Simulation summary

compound, system, functional, remark, result
gas-phase ion-pair formation e⁻ + ZnEt(SMe) → ZnEt⁺ + SMe⁻ + e⁻, -, CCSD(T)//ωB97X-D3(BJ), not checked against measurements, thermochemical threshold energy at 0 K 8.58 eV
hydrogenated amorphous silicon carbonitride (SiCN:H) with 21% H (modelled as Si46N32C26H28), "reaction Si-C + H2O → Si-OH + H-C of one molecule with one Si-C bond, at one 1.91 Å bond picked for a low product, with the attacked Si bonded to 2 N and 2 C, and the leaving C to 1 H and 3 Si at angles of 84°, 114° and 122° to the bond, in the product", r2SCAN+rVV10, the glass is a bond-switching model, distance from the attacked Si to the leaving C 3.23 Å; distance from the attacked Si to the molecule's O 1.67 Å; distance from the molecule's O to the transferred H 2.12 Å; distance from the leaving C to the transferred H 1.08 Å
clean (111) surface of copper, "reaction Ru(tmm)(CO)3 → Ru(tmm)(CO)2* + CO* (Ru(tmm)(CO)3 = tricarbonyl(trimethylenemethane)ruthenium) at a full inhibitor layer of 2,2,6,6-tetramethyl-3,5-heptanedione (enol) (bound by Hthd → C11H19O2* + ½ H2; 1.3 per nm²), 1.48 nm² of surface per supercell", optB88-vdW//r2SCAN+rVV10, "not checked against measurements; the inhibitors move aside, over an unknown barrier; the top may be a constrained point on the way into the layer", "transition-state energy (relative to the separated reactants) 0.07 eV; shift of the transition-state energy by the inhibitor (inhibited less uninhibited surface, each at its best site) 0.11 eV"
"SnCl4 adsorbed on Si(100)-(2×1), with one H on each dimer atom", "coverage 0.85 per nm², reacted: split into SnCl3 (on Si) and Cl (on Si), 1 Sn-Cl bond opened", RPBE-D3//r2SCAN+rVV10, not checked against measurements; other products may be lower, reactive adsorption energy from the gas (negative if exothermic) -1.11 eV
wz-ZnO with a cation-site Ca concentration of 25%, "(0001)-oriented film at -1% biaxial strain, single Zn36Ca12O48 special quasirandom structure, monodomain", r2SCAN+rVV10, this method missed its lab check, "piezoelectric constant d33,f of a clamped film (along its normal) 11.52 pm/V"
AlN(10-10) passivated with a single NH2 on every outermost Al and a single H on every outermost N, "etch step *Al + *NH2 + HF(g) + HF(g) → *Al-F + HF(g) + NH3(g) (HF turning NH2 into NH3, with a second HF as the proton's relay), simulation box with 0.93 nm² in-plane area", rev-vdW-DF2//r2SCAN+rVV10, not checked against measurements; a higher saddle may lie on the way; the saddle covers only a later part of the step, "activation barrier (from the start of the path) 0.54 eV; transition-state energy (relative to the separated reactants) -1.33 eV; overall barrier (largest rise from any state to a later one, desorption included) 0.54 eV"
OH-bearing a-Al2O3 + 0.9 HF(ads)/nm² in a rearranged geometry, "periodic surface cell, 1.11 nm² in area", r2SCAN+rVV10, "a rebuilt layer, which a real surface needn't reach; from a provisional projection; one patch of a glass that a learned potential made", mean ICOHP of the intact back bonds to Al before the modification (surface O bonded to 1 H of the added atoms) -4.74 eV; mean ICOHP of the intact back bonds to Al after the modification (surface O bonded to 1 H of the added atoms) -5.06 eV
gaseous Hdmae⁺, "doublet, cation of: 2-dimethylaminoethanol", ωB97X-D3(BJ), -, zero-point energy 4.194 eV
the reaction IrCl(CO)3* + H* → Ir(CO)3* + HCl* on Ir(111), -, rev-vdW-DF2, this method puts whole depositions too far uphill, reaction energy (each species adsorbed separately) 1.00 eV
a-In–Ga–Zn–O with cation ratio In:Ga:Zn = 3:2:1, "O atom (bonded to 3 In and 1 Zn; 3.87 Å from the defect) at an O vacancy (charge 0; the missing O was bonded to 3 In and 1 Ga; nearest metals In at 1.4 Å, Ga at 2.1 Å, In at 2.3 Å, In at 2.6 Å and Zn at 3.3 Å)", HSE06 on r2SCAN geometries, such values missed their lab check; a learned potential made the glass; it may ionize in a larger cell, quadrupole coupling C_Q of ¹⁷O 4.09 MHz
gas-phase reaction GaCl2(NEtMe) → GaCl2(NHMe) + C2H4, -, transition-state theory on ωB97M(2)//PBE0-D3(BJ), not checked against measurements, log10 of the high-pressure rate constant in s⁻¹ (200 °C) -21.3; log10 of the high-pressure rate constant in s⁻¹ (300 °C) -15.3; log10 of the high-pressure rate constant in s⁻¹ (400 °C) -11.0
a-SiO2 (4.1 OH/nm²), "reaction O-[C3H9Si]* + InMe3 → O-InMe2* + [C3H9Si]Me (InMe3 = trimethylindium) at a full inhibitor layer of (dimethylamino)trimethylsilane (bound by SiMe3(NMe2) + H* → SiC3H9* + C2H7N; 2.8 per nm²), 1.45 nm² surface unit cell, gas-phase pressure of 10 Pa", transition-state theory on rev-vdW-DF2//r2SCAN+rVV10, not checked against measurements; one patch of a glass that a learned potential made; the slab has a lower form; with estimated vibrations, log10 of the rate constant of the reaction from the adsorbed state in s⁻¹ (250 °C) -10.6
gas-phase reaction Mo(MeCp)(CO)2(NO) + Si(NH2)4 → Mo(NH2)(CO)2(NO) + Si(NH2)3(cyclo[C(CH3)CHCHCHCH]), second reactant: a molecular model of an amino group; surface modeled: silicon nitride, PBE0-D3(BJ)//ωB97X-D3(BJ), "not checked against measurements; another of the model's groups binds in the highest saddle, which may lie too low", "transition-state enthalpy at 298 K (relative to the separated reactants, singlet path, step 2 of 2) 136.9 kJ/mol"
a-Ga-Zn-O (cation ratio Ga:Zn = 1:2), "O atom (bonded to 4 Zn; 3.62 Å from the defect) at interstitial H (charge -1; as H on metal; nearest metals Zn at 1.6 Å, Zn at 1.7 Å, Zn at 2.9 Å, Ga at 3.0 Å and Zn at 3.2 Å)", LAK on r2SCAN geometries, such values missed their lab check; a learned potential made the glass; usually not the lowest form at this charge, quadrupole coupling C_Q of ¹⁷O 1.30 MHz
TiO2 in its rutile form, "(100) film strained 25% of the way to the lattice of SnO2, space group Pnn2, the ideal rutile cell's axes", PBEsol, the same calculation in PBEsol on the r2SCAN+rVV10 structure missed its lab check, optical permittivity along a 7.19; optical permittivity along b 7.39; optical permittivity along c 8.22
single Ag adatom on a monolayer of Ag adopting the in-plane lattice of W(110), -, PBEsol, the same calculation in r2SCAN+rVV10 missed its lab check on metal adatoms; the clean slab's structure differs between functionals; the added element's arrangement is assumed, adsorption energy from the free atom (negative if bound) -2.598 eV
reaction Mo((CH3)3CN)2(N(CH3)2)2(NH2)* + H* → Mo((CH3)3CN)2(N(CH3)2)(NH2)* + HN(CH3)2* on Mo/N-terminated β-Mo2N(001), -, r2SCAN+rVV10//rev-vdW-DF2, this method puts whole depositions too far uphill, reaction energy (each species adsorbed separately) -1.80 eV
bilayer of α-In2Se3 (fourfold side down) in AbBcA AcCbA stacking, "atomic planes listed from the bottom, A/B/C for anions and a/b/c for cations", HSE06-D3(BJ) on r2SCAN+rVV10 geometries, "not checked against measurements; a layer's own planes slip at some shifts, so it may keep its form only by symmetry; sensitive to the layer spacing, which this method didn't relax", energy relative to AbBcA BaAcB stacking 150.82 meV per unit cell
"molybdenum (110) surface, bare before adsorption, with 1.2 × 10¹⁴ N atoms/cm² adsorbed", "periodic surface cell, 0.84 nm² in area", rev-vdW-DF2//r2SCAN+rVV10, r2SCAN+rVV10 missed its lab check on level shifts, work function 4.89 eV; change in work function from the unmodified surface 0.12 eV
a-In-Zn-O (cation ratio In:Zn = 1:5), "O atom (bonded to 1 In and 3 Zn; 3.55 Å from the defect) at interstitial H (charge -1; as H on metal; nearest metals Zn at 1.7 Å, Zn at 1.7 Å, In at 2.7 Å, In at 3.0 Å and Zn at 3.0 Å)", LAK on r2SCAN geometries, such values missed their lab check; a learned potential made the glass; usually not the lowest form at this charge, quadrupole coupling C_Q of ¹⁷O -2.30 MHz
a-In–Ga–Zn–O with cation ratio In:Ga:Zn = 1:3:6, "mean spectrum of 8 random O atoms, sample 2, generated by quenching, no defect introduced, smeared by 1 eV, energy axis anchored to the peak position measured for ZnO", r2SCAN with half a core hole, such values missed their lab check; a learned potential made the glass, onset of the O K-edge absorption (where the cross-section reaches 0.25 Mb) 532.40 eV; centroid of the O K-edge absorption (over 528 to 548 eV) 538.93 eV; peak energy of the O K-edge absorption (the only peak) 536.0 eV
HF attack on the phosphosilicate glass (PSG) model cluster PO(OH)2-OSi(OH)3 in water with rupture of the P–O bond, "associative attack at 1 molar etchant, with 3 more water molecules included explicitly", ωB97M-V/SMD//B3LYP-D4, this method missed its lab check, "Gibbs energy barrier at 25 °C (largest rise from the reactants or any minimum reached first) 106.0 kJ/mol; log10 of the Eyring rate per bond in s⁻¹ (25 °C, 1 mol/L of etchant) -5.8; log10 of the second-order Eyring rate constant per bond in L mol⁻¹ s⁻¹ (25 °C, dilute limit) -5.5"
a-In–Ga–Zn–O with cation ratio In:Ga:Zn = 4:1:1, "O atom (bonded to 2 In and 1 Ga at 1.83 to 2.15 Å), undefected host, quenched structure no. 4", r2SCAN, such values missed their lab check; a learned potential made the glass, quadrupole coupling C_Q of ¹⁷O 4.88 MHz; field-gradient asymmetry η 0.38
P42/nmc tetragonal ZrO2 containing 6.25% germanium on the metal sites, "Zr30Ge2O64 SQS supercell, one configuration, matched to the polar phase's (001) plane at +3% biaxial strain, own lowest-energy orientation", r2SCAN, "the same calculation in r2SCAN+rVV10 missed its lab check; the tetragonal cell is distorted, and is tetragonal only on average", "mean static permittivity (at fixed strain) 19.0; static permittivity normal to the film (at fixed strain, with its fourfold axis in the film's plane) 20.8; lowest principal static permittivity (at fixed strain) 14.7; middle principal static permittivity (at fixed strain) 20.7; highest principal static permittivity (at fixed strain) 21.6"